First-principles data

## HBr adsorbed on amorphous HfO2 with 6.7 F per nm², associative (non-dissociative) adsorption at 0.84 nm⁻²
HSE06-D3//r²SCAN+rVV10 results
remark: not checked against measurements; one small patch, and a learned potential made the glass; the surface is metastable, as it has a lower form; at best metastable, as a reacted form is lower in r2SCAN+rVV10; a bond of the surface opens
binding energy to the surface (negative if bound): -0.67 eV

## SiCl4 adsorbate on the clean (100) surface of copper, associative (non-dissociative) adsorption at 0.99 nm⁻²
vdW-DF2 results
remark: the same calculation in r2SCAN+rVV10 missed its lab check; at best metastable, as a reacted form is lower in r2SCAN+rVV10
binding energy to the surface (negative if bound): -0.38 eV

## CHF3 adsorbate on the clean (110) surface of tungsten, associative (non-dissociative) adsorption at 0.88 nm⁻²
rev-vdW-DF2 results
remark: the same calculation in r2SCAN+rVV10 missed its lab check
binding energy to the surface (negative if bound): -0.17 eV

## CH4 adsorbed on bare rutile TiO2(110), coverage 0.87 per nm², intact
RPBE-D3//r²SCAN+rVV10 results
remark: depends on the slab's thickness
binding energy to the surface (negative if bound): -0.30 eV

## NO/AlN(10-10), clean surface, associative (non-dissociative) adsorption at 1.08 nm⁻²
ωB97M-V//r²SCAN+rVV10 results
remark: not checked against measurements
binding energy to the surface (negative if bound): -1.36 eV

## NH3 adsorbate on the clean (111) surface of palladium, associative (non-dissociative) adsorption at 0.95 nm⁻²
RPA@PBEsol//r²SCAN+rVV10 results
remark: this method missed its lab check
binding energy to the surface (negative if bound): -0.89 eV

## SiMe2(NMe2)2 adsorbed on hydroxylated monoclinic ZrO2(-111), with 4.5 bridging OH per nm², coverage 0.75 per nm², intact
HSE06-D3//r²SCAN+rVV10 results
remark: not checked against measurements; a bond of the surface opens
binding energy to the surface (negative if bound): -1.57 eV

## acetone adsorbed on bare α-Al2O3(0001), associative (non-dissociative) adsorption at 0.73 nm⁻²
RPBE-D3//r²SCAN+rVV10 results
binding energy to the surface (negative if bound): -1.48 eV